Simulation summary

compound; space group; functional; remark; E_f [eV atom⁻¹]
CaCuN; P42/mmc; DFT-PBEsol; -; -0.63
HfAlSi; Fdd2; optB88-vdW; -; -0.32
Cs2MgBrClI2; Immm; DFT (LDA); -; -1.90
Rh2Co4AlGa5; I4/mmm; DFT-PBEsol; -; -0.50
Ba2S3; P-1; PET-OMat-S (machine-learned potential); -; -1.58
NaScSSe; P3m1; DFT-PBEsol; -; -1.61
La2W4SiGe3C2; I4mm; MACE-MPA-0 (machine-learned potential); -; -0.39
SnHf2S2Se4; C2; optB86b-vdW; doubtful: it includes the strain energy of another functional's geometry; -1.07
BaMg2As2O8; R-3; WC; doubtful: it includes the strain energy of another functional's geometry; -2.10
Ga4NP3; P-4m2; SevenNet-l3i5+D3(BJ) (machine-learned potential); -; -0.29
Pd3PtSn4; Pm; GAM; doubtful: it includes the strain energy of another functional's geometry; -0.38
Sr2In; I4/mmm; PET-MAD-S 1.6 (machine-learned potential); -; -0.39